Simulation summary

- low-density amorphous structure of InGaZnO4 at 5.24 grams per cubic centimetre, O atom (bonded to 1 In, 1 Ga and 1 Zn; 3.74 Å from the defect) (the lower in coupling of 2 such) at an O vacancy holding one H (charge +1; as H on metal; the missing O was bonded to 1 Ga and 2 Zn; nearest metals Ga at 1.9 Å, Zn at 2.1 Å, Zn at 2.2 Å, Zn at 3.0 Å and Ga at 3.0 Å): LAK on r2SCAN geometries (remark: such values missed their lab check; a learned potential made the glass; includes a lasting rearrangement of the glass) quadrupole coupling C_Q of ¹⁷O 3.70 MHz
- amorphous indium gallium oxide with an atomic In:Ga ratio of 3:1, O atom (bonded to 4 In; 3.85 Å from the defect) at interstitial H (charge -1; as H on metal; nearest metals In at 1.8 Å, In at 2.0 Å, Ga at 2.8 Å, In at 3.0 Å and Ga at 3.1 Å): LAK on r2SCAN geometries (remark: such values missed their lab check; a learned potential made the glass; usually not the lowest form at this charge) quadrupole coupling C_Q of ¹⁷O 2.28 MHz
- amorphous In-Ga-Zn oxide (In:Ga:Zn = 1:3:2), O atom (bonded to 1 In, 2 Ga and 1 Zn; to 1 In, 1 Ga and 1 Zn without the defect; 2.57 Å from the defect) at interstitial H (charge -1; as H on metal; nearest metals Zn at 1.7 Å, In at 1.8 Å, Ga at 2.8 Å, In at 3.2 Å and Zn at 3.2 Å): r2SCAN (remark: such values missed their lab check; a learned potential made the glass; the structure isn't a minimum in HSE06; usually not the lowest form at this charge) quadrupole coupling C_Q of ¹⁷O -2.79 MHz, field-gradient asymmetry η 0.66
- amorphous phase of In-Ga-Zn-O with 3:1:2 cation stoichiometry, O atom (bonded to 3 In and 1 Zn at 2.01 to 2.34 Å), defect-free, melt-quenched sample 7: HSE06 on r2SCAN geometries (remark: such values missed their lab check; a learned potential made the glass) quadrupole coupling C_Q of ¹⁷O 4.51 MHz